Simulation summary

crystal; space group; case; method; remark; result; lab value
Ba4Au2In; Cmmm; 197Au Mössbauer resonance; r2SCAN; -; "electric quadrupole splitting at the gold nucleus 0.43 mm/s; principal EFG component V_zz at the Au site 3.71 ×10²¹ V/m²; EFG asymmetry parameter η at the Au site 0.75"; -
AgV2O6; P-1; -; r2SCAN; -; "rms atomic displacement of silver per Cartesian direction at 298 K 0.081 angstrom; rms atomic displacement of vanadium per Cartesian direction at 298 K 0.069 angstrom; rms atomic displacement of oxygen per Cartesian direction at 298 K 0.090 angstrom"; -
Bi2Sb2Te3Se3; R3m; p-type carriers; HSE06+SOC; -; "peak thermoelectric power factor per relaxation time at 300 K 8.0 ×10¹⁰ W/(m K² s); peak thermoelectric power factor per relaxation time at 600 K 18 ×10¹⁰ W/(m K² s); peak thermoelectric power factor per relaxation time at 900 K 26 ×10¹⁰ W/(m K² s)"; -
Rb2PdC2; P-3m1; temp. 300 K; r2SCAN; -; "frequency at 50% cumulative lattice thermal conductivity 69 1/cm; frequency at 90% cumulative lattice thermal conductivity 372 1/cm"; -
FeCr2Se4; C2/m; -; HSE06; -; computed energy gap 1.28 eV; -
Ca2CrTiO6; P2_1/c; -; r²SCAN+SOC; -; "orbital moment μ_L of Cr for spins parallel to [0.80 0 1] -0.038 Bohr magnetons; orbital moment μ_L of Cr for spins parallel to [1 0 0.09] -0.028 Bohr magnetons"; -
Cu3TaTe4(110) [P-43m]/InAs(110) [F-43m] stack; -; -; r²SCAN+rVV10; -; "ideal work of separation 0.52 J m⁻²; interfacial dipole energy 0.80 eV"; -
Bi(0001) coating on Al-terminated V2AlC(0001); -; -; r²SCAN+rVV10; -; adhesion work (no more than twice the surface energy of the metal) 0.51 J m⁻²; -
Rb2MnIr3O12; R-3m; -; r2SCAN; -; "principal EFG component V_zz at the Mn site -0.01 ×10²¹ V/m²; principal EFG component V_zz at the Ir site -17.5 ×10²¹ V/m²"; -
BaSO4; Pnma; Cl on O's site, site 4c at 0.19 0.25 0.55, in the growth that favours it most; r²SCAN with HSE06 band edges; -; ΔE_f(q = +1) with the Fermi energy at the VBM -1.07 eV; -
LaAu2Al5; Immm; -; r2SCAN; -; "principal EFG component V_zz at the Au site -1.20 ×10²¹ V/m²; EFG asymmetry parameter η at the Au site 0.44"; -
CaAu2Zn2Ga2; R-3m; 197Au Mössbauer resonance; r2SCAN; -; "electric quadrupole splitting at the gold nucleus 1.14 mm/s; principal EFG component V_zz at the Au site 10.7 ×10²¹ V/m²; EFG asymmetry parameter η at the Au site 0.00"; -
Co5Ir4; I4/mmm; -; r²SCAN+SOC; -; "orbital moment of Ir for c-axis magnetisation 0.071 Bohr magnetons; m_L(Ir) with spins along the a direction 0.057 Bohr magnetons"; -
SrIr2Al2; I4/mmm; -; r2SCAN; -; "principal EFG component V_zz at the Ir site -7.65 ×10²¹ V/m²; EFG asymmetry parameter η at the Ir site 0.00"; -
Y2Ti2Ge2N; I4/mmm; -; r2SCAN; -; "second-order elastic constant C11 217 GPa; second-order elastic constant C12 78.2 GPa; second-order elastic constant C13 50.6 GPa; second-order elastic constant C33 206 GPa; second-order elastic constant C66 100 GPa"; -
C22H22MnN8O6S2; P-1; -; r²SCAN+SOC; -; "anisotropy constant K 0.0016 MJ/m³; magnetocrystalline energy 0.0064 meV per magnetic atom"; -
RuSe2; Pa-3; -; GW (G0W0 from r²SCAN); -; "computed minimum direct band gap 1.00 eV; computed energy gap including spin-orbit interaction 0.73 eV; computed lowest direct energy gap with spin–orbit effects 0.93 eV"; optical gap 1.0 eV (298 K)
In0.375Al0.625N/In0.1875Ga0.8125N heterostructure grown on GaN(0001); -; -; HSE06+SOC; the electron barrier from the first layer into the second missed its lab check; electron barrier from In0.375Al0.625N into In0.1875Ga0.8125N -0.071 eV; -
AgV2Te4; I41/amd; -; r²SCAN+SOC; -; "anisotropy constant K -0.27 MJ/m³; magnetocrystalline energy -0.16 meV per magnetic atom"; -
YZn3N3; P63/mmc; -; HSE06+SOC; -; thermoelectric power of the undoped crystal at 900 K -641 uV/K; -
Ni3Pt2Cu3; Pmmm; -; r²SCAN+SOC; -; "orbital moment of Pt for c-axis magnetisation 0.065 Bohr magnetons; m_L(Pt) with spins along the a direction 0.072 Bohr magnetons"; -
La8CoIn2; C2/m; -; r2SCAN; -; Curie–Weiss θ 0.69 K; -
Ba8PdAu2In; P2/m; 197Au Mössbauer resonance; r2SCAN; -; "electric quadrupole splitting at the gold nucleus -0.35 mm/s; principal EFG component V_zz at the Au site -2.91 ×10²¹ V/m²; EFG asymmetry parameter η at the Au site 0.91"; -
TiTaMnCo; P4mm; -; r²SCAN+SOC; -; "orbital moment of Ti for c-axis magnetisation 0.005 Bohr magnetons; m_L(Ti) with spins along the a direction -0.014 Bohr magnetons"; -
FeIrB; Fdd2; -; r²SCAN+SOC; -; "anisotropy constant K 0.52 MJ/m³; magnetocrystalline energy 0.11 meV per magnetic atom; anisotropy field 1.3 T; magnetic hardness parameter κ 0.83; theoretical maximum energy product 186 kJ/m³"; -
Ba2ZrTaS6; P2_1/c; n-type conduction; r²SCAN+SOC; The undoped crystal's own electrons and holes change the coefficient by 10 μV/K or more up to 10²¹ per cm³ at 300 K, up to 10²¹ at 600 K and up to 10²¹ at 900 K, and the second set's often at heavier doping and lower temperature too. Those values hang on the overlap, and on giving electrons and holes the same relaxation time. r2SCAN can close a real gap. HSE06 gives these bands no gap; "S (300 K, doping 1e+19 cm⁻³) -9 uV/K; S (300 K, doping 1e+20 cm⁻³) -9 uV/K"; -
CdMoTeO6; P-42_1m; O_i center, growth conditions most conducive to defect formation; r²SCAN+rVV10 with HSE06 band edges; -; "ΔE_f(q = +2) with the Fermi energy at the VBM -0.10 eV; ΔE_f(q = +1) with the Fermi energy at the VBM 0.92 eV"; -
dhcp FeH; P63/mmc; -; r²SCAN+SOC; -; "anisotropy constant K 0.78 MJ/m³; magnetocrystalline energy 0.067 meV per magnetic atom; anisotropy field 0.89 T; magnetic hardness parameter κ 0.45; theoretical maximum energy product 934 kJ/m³"; -
La2IrZn7; P-4m2; -; r2SCAN; -; "magnitude of the Ir quadrupole coupling constant 68.7 MHz; highest-frequency Ir NQR line 34.4 MHz"; -
CoPdPtAu; P4mm; -; r2SCAN; -; "average Bader volume per Co atom 10.1 Å³; average Bader volume per Pd atom 15.4 Å³; average Bader volume per Pt atom 16.9 Å³; average Bader volume per Au atom 17.0 Å³"; -
La2HgI6; P-31m; -; r²SCAN+rVV10; -; "principal EFG component V_zz at the Hg site 0.30 ×10²¹ V/m²; EFG asymmetry parameter η at the Hg site 0.00"; -
FeNi2Ir; I-4m2; -; r²SCAN+SOC; -; "anisotropy constant K -0.17 MJ/m³; magnetocrystalline energy -0.020 meV per magnetic atom"; -